{"formula": "B2SbAs", "sg": "No. 8", "xc": "DFT (PBEsol)", "cell volume per atom [Å^3/atom]": 15.7}